First-principles data

| crystal | case | theory | remark | result |
|---|---|---|---|---|
| In-Zn-O in the amorphous phase (In:Zn at. ratio 1:5) | O atom (neighbours Zn at 1.97 Å (which has 4 O), Zn at 1.98 Å (5 O), Zn at 2.07 Å (4 O), In at 2.16 Å (5 O); 2.86 Å from the defect) at an O vacancy (charge +2; the missing O was bonded to 2 In and 2 Zn; nearest metals In at 1.8 Å, Zn at 2.2 Å, Zn at 2.5 Å, In at 2.9 Å and Zn at 3.2 Å), 1 eV broadening, energy scale calibrated to ZnO's measured peak | r2SCAN with half a core hole | not checked against measurements; a learned potential made the glass | O K-edge absorption intensity at the top of peak 1 of 5 (as a cross section) 0.39 Mb; σ<sub>abs</sub> at O K-edge peak 2 of 5 0.83 Mb; σ<sub>peak</sub> (O K-edge XAS, peak 3 of 5) 0.93 Mb; peak absorption cross section σ<sub>peak</sub> at the oxygen K edge (4th peak out of 5) 0.70 Mb; peak absorption cross section σ<sub>peak</sub> at the oxygen K edge (5th peak out of 5) 0.59 Mb |
| low-density non-crystalline InGaZnO<sub>4</sub> (mass density 5.53 g/cm³) | O atom (of a hydroxyl; neighbours Ga at 1.91 Å (which has 4 O), In at 2.08 Å (5 O); H at 0.989 Å; 0.99 Å from the defect) at interstitial H (charge +1; as a hydroxyl; nearest metals Ga at 2.4 Å, Ga at 2.5 Å, In at 2.7 Å, Ga at 2.8 Å and In at 3.5 Å), 1 eV broadening, energy scale calibrated to ZnO's measured peak | LAK with a full core hole on r2SCAN geometries | not checked against measurements; a learned potential made the glass | O K-edge absorption intensity at the top of peak 1 of 2 (as a cross section) 1.02 Mb; σ<sub>abs</sub> at O K-edge peak 2 of 2 1.41 Mb |
| amorphous multicomponent oxide with In, Ga and Zn cations in a mole ratio of 4:1:1 | O atom (neighbours Ga at 1.83 Å (which has 4 O), Zn at 2.02 Å (4 O), In at 2.09 Å (5 O); 2.58 Å from the defect) at an O vacancy (charge +2; the missing O was bonded to 2 In, 1 Ga and 1 Zn; nearest metals Zn at 2.2 Å, Ga at 2.3 Å, In at 2.5 Å, In at 2.5 Å and Ga at 3.2 Å), 1 eV broadening, energy scale calibrated to ZnO's measured peak | r2SCAN with half a core hole | not checked against measurements; a learned potential made the glass; includes a lasting rearrangement of the glass | O K-edge absorption intensity at the top of peak 1 of 2 (as a cross section) 1.36 Mb; σ<sub>abs</sub> at O K-edge peak 2 of 2 0.43 Mb |
| amorphous In-Ga oxide (In:Ga = 1:2) | O atom (neighbours Ga at 1.86 Å (which has 4 O), Ga at 1.87 Å (5 O), Ga at 1.91 Å (4 O); 3.06 Å from the defect) at an O vacancy (charge +2; the missing O was bonded to 2 Ga; nearest metals Ga at 1.9 Å, Ga at 2.7 Å, Ga at 2.8 Å, In at 2.8 Å and Ga at 3.1 Å), 1 eV broadening, energy scale calibrated to ZnO's measured peak | LAK with a full core hole on r2SCAN geometries | not checked against measurements; a learned potential made the glass | O K-edge absorption intensity at the top of peak 1 of 2 (as a cross section) 1.24 Mb; σ<sub>abs</sub> at O K-edge peak 2 of 2 0.81 Mb |